[r2SCAN meta-GGA] VWRh2 (P4/mmm): mean Bader basin volume (V) = 9.5 Å³, mean Bader basin volume (W) = 14.7 Å³, mean Bader basin volume (Rh) = 15.9 Å³
[r2SCAN+U] V2O3F3 (No. 1): mean Bader basin volume (V) = 6.7 Å³, mean Bader basin volume (O) = 14.6 Å³, mean Bader basin volume (F) = 13.5 Å³
[r2SCAN+U] K2FeO4 (No. 62): mean Bader basin volume (K) = 18.9 Å³, mean Bader basin volume (Fe) = 7.4 Å³, mean Bader basin volume (O) = 17.1 Å³
[r2SCAN meta-GGA] LaIr2 (Fd-3m): mean Bader basin volume (La) = 18.6 Å³, mean Bader basin volume (Ir) = 19.2 Å³
[r2SCAN meta-GGA] Sr2HfIrO6 (No. 225): mean Bader basin volume (Sr) = 16.5 Å³, mean Bader basin volume (Hf) = 9.5 Å³, mean Bader basin volume (Ir) = 11.5 Å³, mean Bader basin volume (O) = 12.7 Å³
[r2SCAN+rVV10] CsPdHBr6 (No. 2): mean Bader basin volume (Cs) = 38.1 Å³, mean Bader basin volume (Pd) = 14.3 Å³, mean Bader basin volume (H) = 3.4 Å³, mean Bader basin volume (Br) = 34.4 Å³
[r2SCAN meta-GGA] WFeRhPt (No. 119): mean Bader basin volume (W) = 13.7 Å³, mean Bader basin volume (Fe) = 10.3 Å³, mean Bader basin volume (Rh) = 15.0 Å³, mean Bader basin volume (Pt) = 17.4 Å³
[r2SCAN+U] Ni2Fe3Sb(PO4)6 (R3): mean Bader basin volume (Ni) = 10.4 Å³, mean Bader basin volume (Fe) = 7.4 Å³, mean Bader basin volume (Sb) = 8.7 Å³, mean Bader basin volume (P) = 2.8 Å³, mean Bader basin volume (O) = 15.0 Å³
[r2SCAN meta-GGA] Sc2CoRu5B2 (P4/mbm): mean Bader basin volume (Sc) = 9.6 Å³, mean Bader basin volume (Co) = 11.5 Å³, mean Bader basin volume (Ru) = 16.5 Å³, mean Bader basin volume (B) = 7.7 Å³
[r2SCAN meta-GGA] Zr2NiN (No. 63): mean Bader basin volume (Zr) = 14.0 Å³, mean Bader basin volume (Ni) = 17.5 Å³, mean Bader basin volume (N) = 12.4 Å³
[r2SCAN meta-GGA] Sc4HfAl3 (No. 123): mean Bader basin volume (Sc) = 12.9 Å³, mean Bader basin volume (Hf) = 30.7 Å³, mean Bader basin volume (Al) = 26.6 Å³
[r2SCAN meta-GGA] Na2Cd(PO4)F (No. 62): mean Bader basin volume (Na) = 8.2 Å³, mean Bader basin volume (Cd) = 14.9 Å³, mean Bader basin volume (P) = 2.9 Å³, mean Bader basin volume (O) = 16.4 Å³, mean Bader basin volume (F) = 12.6 Å³
[r2SCAN meta-GGA] Sr3Ag9Zn2 (No. 71): mean Bader basin volume (Sr) = 19.7 Å³, mean Bader basin volume (Ag) = 24.1 Å³, mean Bader basin volume (Zn) = 18.3 Å³
[r2SCAN meta-GGA] Ca3SiP4 (No. 62): mean Bader basin volume (Ca) = 14.3 Å³, mean Bader basin volume (Si) = 9.3 Å³, mean Bader basin volume (P) = 30.6 Å³
[r2SCAN meta-GGA] Ni8In2As (No. 123): mean Bader basin volume (Ni) = 12.1 Å³, mean Bader basin volume (In) = 14.3 Å³, mean Bader basin volume (As) = 14.7 Å³
[r2SCAN meta-GGA] CeNiGe (No. 194): mean Bader basin volume (Ce) = 19.9 Å³, mean Bader basin volume (Ni) = 16.3 Å³, mean Bader basin volume (Ge) = 21.3 Å³
[r2SCAN+rVV10] Fr4HfS4 (No. 121): mean Bader basin volume (Fr) = 44.5 Å³, mean Bader basin volume (Hf) = 13.9 Å³, mean Bader basin volume (S) = 40.4 Å³
[r2SCAN meta-GGA] CaZrCu4Al2 (P-6m2): mean Bader basin volume (Ca) = 13.8 Å³, mean Bader basin volume (Zr) = 14.2 Å³, mean Bader basin volume (Cu) = 20.2 Å³, mean Bader basin volume (Al) = 12.1 Å³
[r2SCAN meta-GGA] KTaF6 (No. 225): mean Bader basin volume (K) = 20.4 Å³, mean Bader basin volume (Ta) = 8.6 Å³, mean Bader basin volume (F) = 17.2 Å³
[r2SCAN meta-GGA] La2Au3Sn6 (No. 107): mean Bader basin volume (La) = 23.6 Å³, mean Bader basin volume (Au) = 25.1 Å³, mean Bader basin volume (Sn) = 27.2 Å³
[r2SCAN meta-GGA] La4MgZn3 (Pmmm): mean Bader basin volume (La) = 27.5 Å³, mean Bader basin volume (Mg) = 23.7 Å³, mean Bader basin volume (Zn) = 28.9 Å³
[r2SCAN meta-GGA] ScZr12In3 (No. 123): mean Bader basin volume (Sc) = 13.3 Å³, mean Bader basin volume (Zr) = 21.9 Å³, mean Bader basin volume (In) = 28.8 Å³
[r2SCAN meta-GGA] Nb2Fe3Ir (No. 194): mean Bader basin volume (Nb) = 14.5 Å³, mean Bader basin volume (Fe) = 12.2 Å³, mean Bader basin volume (Ir) = 20.0 Å³
[r2SCAN+rVV10] C8H18Cl3O5Pr (No. 2): mean Bader basin volume (Pr) = 17.6 Å³, mean Bader basin volume (H) = 5.9 Å³, mean Bader basin volume (C) = 7.5 Å³, mean Bader basin volume (O) = 12.5 Å³, mean Bader basin volume (Cl) = 30.9 Å³
[r2SCAN meta-GGA] Y6Si2AsSe3 (C2/m): mean Bader basin volume (Y) = 16.0 Å³, mean Bader basin volume (Si) = 34.1 Å³, mean Bader basin volume (As) = 33.4 Å³, mean Bader basin volume (Se) = 33.1 Å³
[r2SCAN meta-GGA] Li4PtGeO6 (C2): mean Bader basin volume (Li) = 2.9 Å³, mean Bader basin volume (Pt) = 12.3 Å³, mean Bader basin volume (Ge) = 6.1 Å³, mean Bader basin volume (O) = 12.6 Å³
[r2SCAN+U] Np(SeO3)2 (No. 14): mean Bader basin volume (Np) = 16.1 Å³, mean Bader basin volume (Se) = 15.1 Å³, mean Bader basin volume (O) = 14.5 Å³
[r2SCAN meta-GGA] Ti5CrIr4 (P4/mmm): mean Bader basin volume (Ti) = 9.3 Å³, mean Bader basin volume (Cr) = 16.0 Å³, mean Bader basin volume (Ir) = 21.1 Å³
[r2SCAN meta-GGA] CaIr3Sn7 (No. 167): mean Bader basin volume (Ca) = 14.2 Å³, mean Bader basin volume (Ir) = 25.1 Å³, mean Bader basin volume (Sn) = 20.8 Å³
[r2SCAN+rVV10] K3Sc2HfTe6 (No. 12): mean Bader basin volume (K) = 21.8 Å³, mean Bader basin volume (Sc) = 12.2 Å³, mean Bader basin volume (Hf) = 15.7 Å³, mean Bader basin volume (Te) = 45.3 Å³
[r2SCAN+rVV10] Ba3TeSe2 (No. 71): mean Bader basin volume (Ba) = 29.0 Å³, mean Bader basin volume (Te) = 53.3 Å³, mean Bader basin volume (Se) = 45.1 Å³
[r2SCAN+U] Sm2NiMnO6 (No. 14): mean Bader basin volume (Sm) = 14.5 Å³, mean Bader basin volume (Ni) = 8.2 Å³, mean Bader basin volume (Mn) = 6.5 Å³, mean Bader basin volume (O) = 11.4 Å³